DFT results

ωB97M-V/C-PCM//B3LYP-D4 predicts that Si-O bond breaking by OH⁻(aq) in SiO₂ modeled as a Si(OH)₃-OSi(OH)₃ cluster (4 additional explicit water molecules, 1 M etchant, associative mechanism) (remark: this method missed its lab check; the change with temperature is unreliable) has a common logarithm of the transition-state theory (TST) rate per bond per second in 1 molar etchant at 80 °C of 3.2.
r²SCAN-D4/SMD//B3LYP-D4 predicts that the aqueous cleavage of the Ge-O bond of GeH(GeH3)2-OH (a cluster model of germanium) by HF with H3O⁺ (3 further explicit waters, etchant at 1 mol/L, its parts already together, associative path) (remark: this method missed its lab check; the change with temperature is unreliable; rough, as its top isn't a saddle) has a log10 of the Eyring rate constant per bond (s⁻¹) at 80 °C and 1 M preassociated etchant of 8.7.
LC-ωPBE-D3(BJ)/SMD//B3LYP-D4 gives the aqueous cleavage of the Si-O bond of Si(OSi(OH)3)2(OH)-OSi(OH)3 (a cluster model of SiO2) by HF (3 additional explicit water molecules, 1 M etchant, associative mechanism) (remark: this method missed its lab check; the change with temperature is unreliable) a common logarithm of the transition-state theory (TST) rate per bond per second in 1 molar etchant at 80 °C of 1.6.
LC-ωPBE-D3(BJ)/SMD//B3LYP-D4 predicts that the oxidation of the Ge-Ge bond in the SiGe cluster model GeH(GeH₃)(SiH₃)-GeH₃ by aqueous H₂O₂ (one-step oxidation, [etchant] = 1 M, 3 extra explicit H2O) (remark: this method missed its lab check; the change with temperature is unreliable; B3LYP-D4 and ωB97M-V disagree, so the saddle may be misplaced; ωB97M-V's barriers for Ge and SiGe are far above those from measured etch rates) has a common logarithm of the transition-state theory (TST) rate per bond per second in 1 molar etchant at 80 °C of -20.3.
LC-ωPBE-D3(BJ)/SMD//B3LYP-D4 predicts that the breaking of the Si-Si bond by HF in aqueous solution (SiGe modeled as the cluster SiH₂(OH)-Si(GeH₃)₃) (3 additional explicit water molecules, 1 M etchant, associative mechanism) (remark: this method missed its lab check; the change with temperature is unreliable) has a common logarithm of the transition-state theory (TST) rate per bond per second in 1 molar etchant at 80 °C of -1.4.
LC-ωPBE-D3(BJ)/SMD//B3LYP-D4 gives Ge-Si bond breaking by HF₂⁻(aq) in SiGe modeled as a GeH₂(OH)-SiH₃ cluster (3 additional explicit water molecules, 1 M etchant, direct pathway without adduct formation) (remark: this method missed its lab check; the change with temperature is unreliable; ωB97M-V's barriers for Ge and SiGe are far above those from measured etch rates) a common logarithm of the transition-state theory (TST) rate per bond per second in 1 molar etchant at 80 °C of -12.4.
LC-ωPBE-D3(BJ)/SMD//B3LYP-D4 gives the aqueous cleavage of the Si-Ge bond of Si(GeH3)2(OH)-GeH3 (a cluster model of SiGe) by HF2⁻ (3 further explicit waters, etchant at 1 mol/L, associative path) (remark: this method missed its lab check; the change with temperature is unreliable; ωB97M-V's barriers for Ge and SiGe are far above those from measured etch rates) a common logarithm of the transition-state theory (TST) rate per bond per second in 1 molar etchant at 80 °C of -1.2.
r²SCAN-D4/SMD//B3LYP-D4 predicts that the wet-chemical oxidation by aqueous HO₂⁻ of the Si-Si bond of SiHF-Si on a Si(100)-like edge of a 10-atom Si cage cluster passivated with H (3 more waters included explicitly, 1 mol dm⁻³ etchant, oxidation proceeds stepwise) (remark: this method missed its lab check; the change with temperature is unreliable) has a common logarithm of the transition-state theory (TST) rate per bond per second in 1 molar etchant at 80 °C of 8.2.